bare Cu(111), P atom (bonded to O and 3 Cl) of intact adsorbed POCl3, coverage 1.14 per nm²
functional: PBEsol ΔSCF on r2SCAN+rVV10 geometries
remark: its lab check passed, but had no case like this; at best metastable, as a reacted form is lower
BE(P 2p3/2) relative to the Fermi edge with single-line experimental calibration: 133.40 eV